## amorphous SiO2 surface bearing 4.1 OH groups per nm², isopropoxodimethylaluminium adsorbed on a full inhibitor layer of acetic acid (bound by AcOH + OH* → C2H3O2* + H2O; 3.4 per nm²), less one molecule per cell,, 1.45 nm² cell, gas at 10 Pa
transition-state theory on rev-vdW-DF2//r2SCAN+rVV10 results
remark: not checked against measurements; one patch of a glass that a learned potential made; the slab has a lower form; with estimated vibrations
log10 of the equilibrium site occupancy (fraction of sites) by the intact molecule at 250 °C, neglecting reactions: -4.3

## pristine W(110), dichlorobis(cyclopentadienyl)hafnium adsorbed on a full inhibitor layer of bis(dimethylamino)dimethylsilane (bound by SiMe2(NMe2)2 → SiC4H12N* + C2H6N*; 1.3 per nm²), less one molecule per cell,, 1.48 nm² cell, gas at 10 Pa
transition-state theory on r2SCAN+rVV10 results
remark: not checked against measurements; with estimated vibrations
log10 of the equilibrium site occupancy (fraction of sites) by the intact molecule at 250 °C, neglecting reactions: 0.0